Calculated properties

Neutral Zn_Ni in ScNi2Zn intermetallic (space group P4/mmm) (32-atom cell, chemical potentials of the pure elements) was studied in OFR2 (remark: doubtful: it includes the strain energy of another functional's geometry), where its formation energy equals 0.53 eV.

Cd5ZnS3Te3 (space group Cm) was studied in r²SCAN, where its a-axis length equals 16.17 Å, its lattice parameter b equals 4.353 Å and its c-axis lattice parameter equals 10.19 Å.

Within GGA-PBEsol, FeCoNi10 (space group C2/m) (remark: doubtful: two programs disagree under PBEsol) is found to have a DOS within ~0.4 eV of E_F of 1.209 states/eV per atom, a spin polarization around the Fermi energy of -63.68 %, a maximum local spin moment of 2.758 Bohr magnetons and an energy relative to the composition-weighted average of CoNi5 and FeNi5 in their Cmmm forms of 1.241 meV per atom.

Within GGA-PBEsol, Fe2Pt2PdNi3 intermetallic (space group C2/m) is found to have a DOS within ~0.4 eV of E_F of 0.950 states/eV per atom, a spin polarization around the Fermi energy of -55.48 % and a maximum local spin moment of 3.104 Bohr magnetons.